Computed values

Q: What does r2SCAN give for an In atom (bonded to 5 O; 2.62 Å from the defect) at interstitial H (charge +1; as a hydroxyl; nearest metals Ga at 2.4 Å, In at 2.6 Å, Zn at 2.8 Å, Ga at 3.2 Å and Zn at 3.3 Å) in amorphous InGaZnO4 of low density (4.75 g/cm³) (remark: such values missed their lab check, which had only other elements; a learned potential made the glass)?
A: The quadrupole coupling C_Q of ¹¹⁵In is 199 MHz and the field-gradient asymmetry η is 0.60.